Computed values

Q: What does HSE06 give for the point defect Ag_Pt in Ti2RhPtCu2Al2 [P-4m2, tetragonal] (1 in 4)?
A: The substitutional energy is 2.66 eV.

Task: estimate the TM result for the point defect Zn_Mg in Mg2ScPd2 [P-3m1, trigonal] (1 in 12) (remark: doubtful: it includes the strain energy of another functional's geometry).
Answer: substitutional energy 0.19 eV